Simulation summary

splitting of chemisorbed MoBr4 into adsorbed MoBr3 and a bromine adatom on Si-terminated MoSi2(112) with the tetragonal structure by rev-vdW-DF2 (remark: this method missed its lab check; it probably has a faster way to split) → forward barrier E_a,fwd, referenced to the adsorbed reactant 0.05 eV, transition-state level on the energy profile, with the gas-phase reactant as zero -2.93 eV
dissociation of adsorbed CF2O into adsorbed CFO and F on Ir(111) by rev-vdW-DF2 (remark: this method missed its lab check) → forward barrier E_a,fwd, referenced to the adsorbed reactant 0.08 eV, transition-state level on the energy profile, with the gas-phase reactant as zero -0.40 eV
dissociation of adsorbed CH3NC into adsorbed CH2NC and H on Ni(111) by rev-vdW-DF2 (remark: this method missed its lab check) → forward barrier E_a,fwd, referenced to the adsorbed reactant 1.15 eV
the reaction Co(tmeda)Cl2* → CoCl2* + tmeda* on Si-terminated CoSi2(111), tmeda: tetramethylethylenediamine by r²SCAN+rVV10//rev-vdW-DF2 (remark: the same calculation in rev-vdW-DF2 missed its lab check; the barrier may be far too high, as the path may not begin at the reactant's lowest pose; only an estimate, as no saddle converged) → forward barrier E_a,fwd, referenced to the adsorbed reactant 0.15 eV, transition-state level on the energy profile, with the gas-phase reactant as zero -1.73 eV
surface reaction CH2CH_ads → CH2C_ads + H_ads on NiAl(110), Al/Ni termination by optB88-vdW//rev-vdW-DF2 (remark: the same calculation in rev-vdW-DF2 missed its lab check) → forward barrier E_a,fwd, referenced to the adsorbed reactant 0.55 eV
surface reaction Ru(cyclo[CCHCHCHCHCH])_ads → Ru_ads + cyclo[CCHCHCHCHCH]_ads on Ru(10-11) by optB88-vdW//rev-vdW-DF2 (remark: the same calculation in rev-vdW-DF2 missed its lab check) → forward barrier E_a,fwd, referenced to the adsorbed reactant 0.51 eV
surface reaction SiCl3N(CH3)2_ads → SiCl2N(CH3)2_ads + Cl_ads on CoSi(100), Co/Si termination by RPBE//rev-vdW-DF2 (remark: an adsorbed state has a lower form, perhaps behind a barrier; DFT didn't follow the whole path; the reactant is unbound in this method, so this means little) → forward barrier E_a,fwd, referenced to the adsorbed reactant 0.51 eV
dissociation of adsorbed CH2CH(C)O into adsorbed CHCH(C)O and H on Mo(111) by RPBE//rev-vdW-DF2 → forward barrier E_a,fwd, referenced to the adsorbed reactant 0.66 eV
scission of surface-bound RhCl(CO) into surface-bound RhCl and CO on Rh(111) predosed with N to 6.0 atoms/nm², slab cell with a surface area of 1.01 nm² by optB88-vdW//rev-vdW-DF2 (remark: the same calculation in rev-vdW-DF2 missed its lab check on clean surfaces' barriers; the layer has a lower arrangement that the search missed; the barrier may be too high, as the path starts above the reactants' lowest state; the layer rearranges into a higher form than its reference, and a lower one may exist) → forward barrier E_a,fwd, referenced to the adsorbed reactant 0.80 eV, reverse reaction barrier with respect to separately adsorbed products 0.85 eV, transition-state energy relative to that on the clean surface, both referenced to the gas phase 0.95 eV
reaction Ni(acac)2* → Ni(acac)* + acac* on Ni/Si-terminated NiSi(111) precovered with 1.3 acac per nm², 1.54 nm² cell, acac: acetylacetonate by optB88-vdW//rev-vdW-DF2 (remark: the same calculation in rev-vdW-DF2 missed its lab check on clean surfaces' barriers; the saddle has no imaginary mode on a rigid slab; DFT didn't follow the whole path) → forward barrier E_a,fwd, referenced to the adsorbed reactant 0.19 eV, transition-state level on the energy profile, with the gas-phase reactant as zero -1.95 eV
splitting of Co(CH3)Cl* into CoCl* + CH3* on the mixed aluminum/cobalt-terminated CoAl(110) surface by r²SCAN+rVV10//rev-vdW-DF2 (remark: the same calculation in rev-vdW-DF2 missed its lab check; the energy of spin polarization is rev-vdW-DF2's; may be too high, as its change with spin is borrowed; the slab's lower magnetic state isn't used) → forward barrier E_a,fwd, referenced to the adsorbed reactant 0.33 eV
splitting of chemisorbed W(CH3)6 into adsorbed W(CH2)(CH3)5 and a hydrogen adatom on Si-terminated WSi2(112) with the tetragonal structure by rev-vdW-DF2 (remark: this method missed its lab check; only an estimate, as no saddle converged) → forward barrier E_a,fwd, referenced to the adsorbed reactant 0.63 eV, transition-state level on the energy profile, with the gas-phase reactant as zero 0.04 eV
surface reaction Ta(NH3)Cl2* → TaCl2* + NH3* on the N termination of ε-phase TaN(10-11) by RPBE//rev-vdW-DF2 (remark: the barrier may be too low, as DFT didn't follow the whole path) → forward barrier E_a,fwd, referenced to the adsorbed reactant 0.48 eV
the reaction Mo(NH2)Br* → Mo(HBr)(NH)* on Mo/N-terminated β-Mo2N(001) by r²SCAN+rVV10//rev-vdW-DF2 (remark: the same calculation in rev-vdW-DF2 missed its lab check; the program warned about an electronic state; only an estimate, as no saddle converged) → forward barrier E_a,fwd, referenced to the adsorbed reactant 2.95 eV
elementary step *BN → *B + *N on the Si-terminated (10-12) surface of TaSi2 by r²SCAN+rVV10//rev-vdW-DF2 (remark: the same calculation in rev-vdW-DF2 missed its lab check) → forward barrier E_a,fwd, referenced to the adsorbed reactant 0.92 eV
dissociation of adsorbed CH3C(CH3)(O)NC(CH3)N into adsorbed CH3C(CH3)NC(CH3)N and O on Cu(111) by RPBE//rev-vdW-DF2 → forward barrier E_a,fwd, referenced to the adsorbed reactant 0.80 eV
dissociation of TiBr4* into TiBr3* and Br* on the Si-terminated TiSi(210) surface (lattice parameters b < c < a) by r²SCAN+rVV10//rev-vdW-DF2 (remark: the same calculation in rev-vdW-DF2 missed its lab check) → forward barrier E_a,fwd, referenced to the adsorbed reactant 0.05 eV, transition-state level on the energy profile, with the gas-phase reactant as zero -2.45 eV
Al(C2H5)Cl* → Al(C2H5)* + Cl* on the Al-terminated Al3Ti(110) surface by RPBE//rev-vdW-DF2 → forward barrier E_a,fwd, referenced to the adsorbed reactant 0.18 eV
the reaction CH3CH(O)CH2NCH* → CH3CH(O)CH2NC* + H* on Ni-terminated δ-Ni2Si(100) (axes b < a < c) by r²SCAN+rVV10//rev-vdW-DF2 (remark: the same calculation in rev-vdW-DF2 missed its lab check) → forward barrier E_a,fwd, referenced to the adsorbed reactant 0.88 eV
elementary step CH3CH* → CH2CH* + H* on the Al-terminated (110) surface of γ-TiAl by RPBE//rev-vdW-DF2 → forward barrier E_a,fwd, referenced to the adsorbed reactant 1.21 eV
BBB(a) → B2(a) + B(a) on the Si-terminated (111) face of TiSi2, Strukturbericht C54 by RPBE//rev-vdW-DF2 (remark: the surface itself rearranges; only an estimate, as no saddle converged) → forward barrier E_a,fwd, referenced to the adsorbed reactant 0.58 eV
the reaction CH3CCHC* → CH2CCHC* + H* on Al-terminated θ-CuAl2(001) by r²SCAN+rVV10//rev-vdW-DF2 (remark: the same calculation in rev-vdW-DF2 missed its lab check; the surface itself rearranges) → forward barrier E_a,fwd, referenced to the adsorbed reactant 1.08 eV
NbBr2* → NbBr* + Br* on the Si-terminated NbSi2(10-12) surface by RPBE//rev-vdW-DF2 (remark: the surface itself rearranges; the top lies below the separated reactants or products) → forward barrier E_a,fwd, referenced to the adsorbed reactant -0.09 eV
surface reaction SiF2CH3_ads → CH3_ads + SiF2_ads on NiSi2(111), Si termination by optB88-vdW//rev-vdW-DF2 (remark: the same calculation in rev-vdW-DF2 missed its lab check) → forward barrier E_a,fwd, referenced to the adsorbed reactant 1.64 eV
reaction CH3O* → HCHO* + H* on Si-terminated ZrSi2(021) (axes c < a < b) by rev-vdW-DF2 (remark: this method missed its lab check) → forward barrier E_a,fwd, referenced to the adsorbed reactant 1.63 eV
the reaction COOH* → CO2* + H* on Al-terminated RuAl(100) by RPBE//rev-vdW-DF2 → forward barrier E_a,fwd, referenced to the adsorbed reactant 1.61 eV
the reaction CHCHO* → C2H2* + O* on Co(0001) by optB88-vdW//rev-vdW-DF2 (remark: the same calculation in rev-vdW-DF2 missed its lab check) → forward barrier E_a,fwd, referenced to the adsorbed reactant 0.73 eV